Computed values

Formula	Symmetry	Method	ΔH_f [eV per atom]
YPtGa4	Cmcm	r²SCAN	-0.70
Pb2VO(SeO3)3	P21/c	r²SCAN+U	-1.40
chromium selenide bromide	P3m1	r²SCAN+rVV10	-0.95
Ca3Rh4P4	I-43m	r²SCAN	-1.05
Sr5FeTi4O15	C2/m	r²SCAN+U	-3.20
4H-silver	-	r²SCAN	0.00
BaAu2ZnGa	I-4m2	r²SCAN	-0.58
La8PtAg2	C2/m	r²SCAN	-0.32
NbNiIr	P63/mmc	r²SCAN	-0.45
NiSeO2	P1	r²SCAN+U	-0.66
C10H2F6	P21/c	r²SCAN+rVV10	-0.64
LiAgF5	I-4	r²SCAN	-1.63
SrNp2N4	I41/amd	r²SCAN	-1.41
LiY3GeS7	P63	r²SCAN	-1.82
C16H18Cl2N2O10Pd	P-1	r²SCAN+rVV10	-0.52
NaAg2CrBr6	R3	r²SCAN+U+rVV10	-0.88